1. Pd$_{4}$Cu$_{5}$(110) surface (No. 139), film 11.3 angstroms in thickness: HSE06 D(E) averaged from about 0.2 eV below to about 0.2 eV above E$_{F}$ 0.294 states/eV per atom
2. SrNi2Ga2 (P4/nmm), (100) surface, 4.2 Å film: r2SCAN (remark: doubtful) D(E) averaged from about 0.2 eV below to about 0.2 eV above E$_{F}$ 0.440 states/eV per atom
3. CsCl-type CaPd(110) surface, film 12.3 angstroms in thickness: r2SCAN-L (remark: doubtful) D(E) averaged from about 0.2 eV below to about 0.2 eV above E$_{F}$ 0.361 states/eV per atom
4. L12 USn$_{3}$(111) surface, film 10.5 angstroms in thickness: HSE06 (remark: not the ground state) D(E) averaged from about 0.2 eV below to about 0.2 eV above E$_{F}$ 0.596 states/eV per atom
5. TiRu$_{2}$Pt$_{2}$Al$_{3}$(110) surface (No. 99), film 4.4 angstroms in thickness: PBEsol D(E) averaged from about 0.2 eV below to about 0.2 eV above E$_{F}$ 0.762 states/eV per atom
6. Mg$_{2}$TiAu$_{3}$(101) surface (No. 123), film 12.0 angstroms in thickness: r2SCAN D(E) averaged from about 0.2 eV below to about 0.2 eV above E$_{F}$ 0.531 states/eV per atom, spin polarization ratio near the Fermi energy 17.18 %, maximum local spin moment 1.060 Bohr magnetons
7. HfNb2Mo8 (C2/m), (001) surface, 6.9 Å film: HSE06 D(E) averaged from about 0.2 eV below to about 0.2 eV above E$_{F}$ 0.607 states/eV per atom
8. Nb$_{3}$TiC$_{2}$Ge$_{2}$ (No. 156): r2SCAN D(E) averaged from about 0.2 eV below to about 0.2 eV above E$_{F}$ 0.464 states/eV per atom
9. Ti$_{2}$Rh(001) surface (No. 63), film 4.3 angstroms in thickness: HSE06 D(E) averaged from about 0.2 eV below to about 0.2 eV above E$_{F}$ 1.034 states/eV per atom
10. Hf3ZrC4 (P4/mmm), (110) surface, 4.6 Å film: r2SCAN+rVV10+SOC D(E) averaged from about 0.2 eV below to about 0.2 eV above E$_{F}$ 0.106 states/eV per atom
11. Ti$_{2}$NbC$_{2}$N (No. 107): r2SCAN+rVV10 D(E) averaged from about 0.2 eV below to about 0.2 eV above E$_{F}$ 0.339 states/eV per atom
12. V$_{3}$W$_{2}$Mo$_{3}$(010) surface (No. 71), film 10.9 angstroms in thickness: PBEsol D(E) averaged from about 0.2 eV below to about 0.2 eV above E$_{F}$ 0.731 states/eV per atom
13. Au$_{3}$Ag(11$\bar{2}$0) surface (No. 187), film 7.1 angstroms in thickness: LDA (remark: doubtful) D(E) averaged from about 0.2 eV below to about 0.2 eV above E$_{F}$ 0.394 states/eV per atom
14. Y$_{3}$PtAl$_{3}$Ge$_{2}$ (No. 189): HISS+SOC D(E) averaged from about 0.2 eV below to about 0.2 eV above E$_{F}$ 0.341 states/eV per atom
15. Ta$_{8}$Au(110) surface (No. 139), film 20.4 angstroms in thickness: HSE06 D(E) averaged from about 0.2 eV below to about 0.2 eV above E$_{F}$ 0.736 states/eV per atom
16. Zr4GeC2As (P-6m2), (11-20) surface, 8.4 Å film: LDA D(E) averaged from about 0.2 eV below to about 0.2 eV above E$_{F}$ 0.398 states/eV per atom
17. MgMo$_{4}$Ir$_{5}$(101) surface (No. 123), film 11.0 angstroms in thickness: HISS D(E) averaged from about 0.2 eV below to about 0.2 eV above E$_{F}$ 0.505 states/eV per atom
18. CoPtCu$_{4}$(10$\bar{1}$0) surface (No. 164), film 13.5 angstroms in thickness: HSE06 D(E) averaged from about 0.2 eV below to about 0.2 eV above E$_{F}$ 0.290 states/eV per atom, spin polarization ratio near the Fermi energy -5.52 %, maximum local spin moment 2.229 Bohr magnetons
19. Sc4CoNi3 (P4/mmm): PBEsol D(E) averaged from about 0.2 eV below to about 0.2 eV above E$_{F}$ 0.641 states/eV per atom, spin polarization ratio near the Fermi energy 2.80 %, maximum local spin moment 0.435 Bohr magnetons
20. VW$_{2}$GeSi$_{5}$(110) surface (No. 107), film 6.8 angstroms in thickness: LDA D(E) averaged from about 0.2 eV below to about 0.2 eV above E$_{F}$ 0.730 states/eV per atom
21. Fe3C-type Pt$_{3}$Si(100) surface, film 13.8 angstroms in thickness: BEEF-vdW D(E) averaged from about 0.2 eV below to about 0.2 eV above E$_{F}$ 0.424 states/eV per atom
22. Ca$_{3}$InO (No. 194): PBEsol D(E) averaged from about 0.2 eV below to about 0.2 eV above E$_{F}$ 0.755 states/eV per atom, G$_{VRH}$ 15.94 GPa, polycrystalline Young's modulus (Hill) 42.62 GPa, C11 86.90 GPa, C12 30.58 GPa, C13 11.17 GPa
23. ZrTi$_{4}$Ir(100) surface (No. 12), film 4.0 angstroms in thickness: BEEF-vdW D(E) averaged from about 0.2 eV below to about 0.2 eV above E$_{F}$ 1.545 states/eV per atom
24. Hf$_{2}$TiIrO$_{8}$, (010)-oriented slab, ~10 Å thick ({110} of the parent tetragonal lattice): r2SCAN D(E) averaged from about 0.2 eV below to about 0.2 eV above E$_{F}$ 0.193 states/eV per atom, spin polarization ratio near the Fermi energy -94.40 %, maximum local spin moment 0.861 Bohr magnetons
25. BaVN3 (Cmcm): r2SCAN D(E) averaged from about 0.2 eV below to about 0.2 eV above E$_{F}$ 0.179 states/eV per atom
26. TaPt (No. 123): BEEF-vdW D(E) averaged from about 0.2 eV below to about 0.2 eV above E$_{F}$ 0.567 states/eV per atom, average Fermi velocity 6.354 10⁵ m/s
27. Ta$_{3}$W$_{2}$Mo$_{2}$(001) surface (No. 2), film 11.9 angstroms in thickness: r2SCAN D(E) averaged from about 0.2 eV below to about 0.2 eV above E$_{F}$ 0.704 states/eV per atom
28. Hf$_{2}$TiN(100) surface (No. 71), film 11.3 angstroms in thickness: vdW-DF-cx D(E) averaged from about 0.2 eV below to about 0.2 eV above E$_{F}$ 0.918 states/eV per atom
29. WRh3 (Pmmn), (100) surface, 10.8 Å film: r2SCAN+SOC D(E) averaged from about 0.2 eV below to about 0.2 eV above E$_{F}$ 1.021 states/eV per atom
30. Ti$_{5}$Zn$_{4}$Al(110) surface (No. 123), film 7.9 angstroms in thickness: PBEsol D(E) averaged from about 0.2 eV below to about 0.2 eV above E$_{F}$ 1.129 states/eV per atom, spin polarization ratio near the Fermi energy -1.47 %, maximum local spin moment 0.942 Bohr magnetons
31. Hf$_{2}$S(11$\bar{2}$0) surface (No. 194), film 10.0 angstroms in thickness: HSE06 D(E) averaged from about 0.2 eV below to about 0.2 eV above E$_{F}$ 0.368 states/eV per atom
32. LaSc$_{2}$Ga$_{4}$(001) surface (No. 71), film 8.8 angstroms in thickness: r2SCAN D(E) averaged from about 0.2 eV below to about 0.2 eV above E$_{F}$ 0.458 states/eV per atom